Simulation summary

An O atom (of a hydroxyl; neighbours Ga at 2.15 Å (which has 3 O), In at 2.30 Å (5 O), In at 2.40 Å (6 O); H at 0.973 Å; 0.97 Å from the defect) at interstitial H (charge -1; as a hydroxyl; nearest metals In at 2.5 Å, Ga at 2.6 Å, Ga at 2.7 Å, In at 2.8 Å and Ga at 2.9 Å) in InGaZnO$_4$ (amorphous) was studied in HSE06 ΔSCF on r2SCAN geometries (remark: a learned potential made the glass; metals trap two of the electrons, and in HSE06 such forms are almost never as stable as charge +1; without the cell's charged background, about 0.2 eV higher per unit of positive charge), where its O 1s XPS binding energy shift vs. the mean over O atoms in the defect-free film equals 1.64 eV.
Within DFT (PBEsol), the band of the Si-O stretch of OH bonded to Si (mixed with the bend of OH bonded to Si; motion of the slab's own bonds; 2 modes per cell) at the reacting site before the step Mo(CO)6 → Mo(CO)5* + CO on alpha-cristobalite SiO$_2$ (101) surface carrying 4.9 × 10¹⁴ single silanols/cm² (simulation cell of 1.6 nm²) (remark: not checked against measurements) is found to have an integrated IR absorption intensity per cell, polarised along the surface normal of 170 km/mol.